GGA-PBE run on Y5Pd2Pb (I4/mcm) finished: total magnetic moment per atom = 0.0 μ_B/atom
r²SCAN+rVV10 run on KLiMnTe2 (I-4m2) finished: site magnetic moment (max.) = 4.29 μ_B, spontaneous magnetization = 0.00 T, energy of the lowest non-ferromagnetic order relative to the ferromagnetic state = -91 meV per magnetic atom
HSE run on lithium tetrathiophosphate (P-43m) finished: computed electronic band gap = 4.2 eV
HSE run on SrSiOS2 (P21) finished: computed electronic band gap = 5.0 eV
r²SCAN+rVV10 run on natalyite (NaVSi2O6) finished: shear modulus μ = 75 GPa, Young's modulus of elasticity = 189 GPa
r²SCAN+rVV10 run on Li5CaEuBi3 (I4mm) finished: ΔH_f = -0.8 eV/atom
r²SCAN+rVV10 run on RbLuHf2O6 (P-3m1) finished: ΔH_f = -3.5 eV/atom
HSE run on PtTeSe (P3m1) finished: computed electronic band gap = 0.0 eV
r²SCAN+rVV10 run on CsBaZn2Sb4 (P4mm) finished: ΔH_f = -0.5 eV/atom
HSE run on ellisite (Tl3AsS3) finished: computed electronic band gap = 1.7 eV
r²SCAN run on Co15Ni8B6 (Fm-3m) finished: total magnetic moment per atom = 0.9 μ_B/atom
r²SCAN run on V3FeB2 (Pmm2) finished: density ρ = 6.22 g/cc, cohesive energy of the solid = 5.77 eV/atom, Fermi-level density of states = 0.466 per eV per atom
r²SCAN run on KVCl3 (P63/mmc) finished: ΔH_f = -2.0 eV/atom; vs measured: KVCl3 (phase not stated): formation enthalpy = -235.1 kcal/mol
r²SCAN run on ordered LiBa0.5Ca0.5I3 (Amm2) finished: V/N = 35 Å^3/atom
r²SCAN run on Eu2BN2Br (R-3m) (remark: the magnetic order is undecided) finished: site magnetic moment (max.) = 6.70 μ_B, spontaneous magnetization = 1.31 T, energy of the lowest non-ferromagnetic order relative to the ferromagnetic state = 0.0 meV per magnetic atom
r²SCAN+D4 run on C6H4O4S2 (P1) finished: V/N = 13 Å^3/atom